1. hydroxylated monoclinic HfO2(-111), with 2.3 terminal OH and 2.3 bridging OH per nm², reaction O-H* + GeBr4 → O-GeBr3* + HBr (first ligand exchange), 1.31 nm² cell: r²SCAN+rVV10 (remark: other bonds change too) highest occupied level of the slab relative to the vacuum level after the reaction and removal of any gaseous product -7.09 eV, slab ε_LUMO referenced to the vacuum level (after the step, any evolved gas removed) -3.49 eV, difference in surface-normal dipole per cell, reacted surface without any gaseous product minus the step's starting surface (positive towards the vacuum) -0.08 e Å
2. bare AlN (11-20) surface, neutral As atom on N's site, 1.07 nm² supercell: r²SCAN+rVV10 (remark: its k-points omit Γ, so the gap may be too wide) highest occupied level of the slab (with As in the third atomic layer, relative to vacuum) -5.40 eV, lowest unoccupied level of the slab (with As in the third atomic layer, relative to vacuum) -2.15 eV, highest occupied level of the slab (with As in the fourth atomic layer, relative to vacuum) -5.38 eV, lowest unoccupied level of the slab (with As in the fourth atomic layer, relative to vacuum) -2.06 eV
3. β-Si3N4(0001) with 6.0 NH2 and 6.0 NH per nm², reaction N-H* + Nb(OEt)5 → N-Nb(OEt)4* + EtOH (first ligand exchange), 1.50 nm² cell: r²SCAN+rVV10 vacuum-referenced highest occupied level of the unreacted slab -4.24 eV, slab LUMO energy relative to vacuum before the reaction step -0.54 eV, outward dipole moment of the cell at the transition state relative to the unreacted surface 0.06 e Å
4. (101) face of α-cristobalite (SiO2) bearing 4.9 single silanols (≡Si–OH) per square nanometre, reaction O-Sn(OMe)3* + H2O → O-Sn(OH)(OMe)2* + MeOH (co-reactant's ligand exchange; following O-H* + Sn(OMe)4 → O-Sn(OMe)3* + MeOH; the grafted Sn is bonded to one O and one OH of the surface), 1.63 nm² supercell: r²SCAN+rVV10 highest occupied level of the slab relative to the vacuum level after the reaction and removal of any gaseous product -7.21 eV, slab ε_LUMO referenced to the vacuum level (after the step, any evolved gas removed) -2.78 eV, difference in surface-normal dipole per cell, reacted surface without any gaseous product minus the step's starting surface (positive towards the vacuum) -0.03 e Å
5. H/Ge(111) at a coverage of one H on every top-layer Ge atom, etch step H(g) → H (on the site's own Ge), with the surface's Ge-Ge (the named bond) parted (the first reaction of H• near the Ge-Ge back bond of (*Ge)2GeH2; once the site has reacted with 1 H2), 1.25 nm² surface cell: r²SCAN+rVV10 (remark: its k-points omit Γ, so the gap may be too wide) vacuum-aligned HOMO level of the starting slab -4.74 eV, lowest unoccupied level of the slab relative to the vacuum level before reaction -3.20 eV
6. clean amorphous Al2O3 surface, etch step NF3(g) → 2 F (each on 1 Al) + NF (on 2 Al and 2 O), with the surface's Al-O formed, and Al-O parted (NF3 breaking its N-F bond), 1.11 nm² surface cell: r²SCAN+rVV10 (remark: one patch of a glass that a learned potential made) vacuum-aligned HOMO level of the starting slab -7.20 eV, lowest unoccupied level of the slab relative to the vacuum level before reaction -2.90 eV, outward dipole moment of the cell at the TS relative to the unreacted surface 0.43 e Å
7. clean AlN(0001)-(2×2) surface with Al adatoms, reaction Si2H6(g) → SiH3* + SiH3* (dissociative adsorption; SiH3 goes to the Al adatom and SiH3 to the Al rest atom) at an adatom and the nearest rest atom (bare Al and bare Al), 1.00 nm² supercell: r²SCAN+rVV10 (remark: its k-points omit Γ, so the gap may be too wide) vacuum-referenced highest occupied level of the unreacted slab -4.51 eV, slab LUMO energy relative to vacuum before the reaction step -3.00 eV
8. (0001)-oriented 4H-SiC in which every outermost silicon atom carries one hydrogen atom, etch step (*C)2Si(OH)2 + H2O(g) → (*C)Si(OH)3 + *CH (H2O breaking the Si-C back bond; once the site has reacted with 1 H2O), 0.98 nm² surface cell: r²SCAN+rVV10 (remark: on the hexagonally stacked one of this polytype's two terraces) vacuum-aligned HOMO level of the starting slab -5.89 eV, lowest unoccupied level of the slab relative to the vacuum level before reaction -3.11 eV, outward dipole moment of the cell at the TS relative to the unreacted surface 0.00 e Å
9. Cl/Si0.5Ge0.5(100)-(2×1) at a coverage of one Cl on each dimer atom, etch step (*Ge)(*Si)SiCl2 + HCl(g) → (*Ge)SiCl3 + *SiH (HCl breaking the Si-Si back bond; once the site has reacted with 1 HCl), 1.22 nm² surface cell: r²SCAN+rVV10 (remark: includes the strain of a crowded layer; its k-points omit Γ, so the gap may be too wide; one random arrangement of the alloy) vacuum-aligned HOMO level of the starting slab -6.30 eV, lowest unoccupied level of the slab relative to the vacuum level before reaction -4.77 eV
10. bare In0.5Ga0.5As(110), etch step CHF3(g) → CHF2 (on 1 As) + F (on 1 Ga) (CHF3 breaking its C-F bond), 1.46 nm² cell: r²SCAN+rVV10 (remark: its k-points omit Γ, so the gap may be too wide; the alloy is an ordered stand-in) vacuum-aligned HOMO level of the starting slab -5.39 eV, lowest unoccupied level of the slab relative to the vacuum level before reaction -3.75 eV
11. OH-functionalized amorphous InGaZnO4 (6.9 groups/nm²), reaction OH* + aniline → NHPh* + H2O (surface group's replacement), 1.16 nm² supercell: r²SCAN+rVV10 (remark: one patch of a glass that a learned potential made; other bonds change too) highest occupied level of the slab relative to the vacuum level after the reaction and removal of any gaseous product -4.95 eV, slab ε_LUMO referenced to the vacuum level (after the step, any evolved gas removed) -3.79 eV, difference in surface-normal dipole per cell, reacted surface without any gaseous product minus the step's starting surface (positive towards the vacuum) 0.14 e Å
12. bare Cu2O(111), reaction InMe3 → InMe2* + Me* (dissociative adsorption), 1.24 nm² supercell: r²SCAN+rVV10 (remark: the reference surface relaxed to a lower form; the surface rearranged as it relaxed) vacuum-referenced highest occupied level of the unreacted slab -5.04 eV, slab LUMO energy relative to vacuum before the reaction step -4.19 eV, outward dipole moment of the cell at the transition state relative to the unreacted surface 0.27 e Å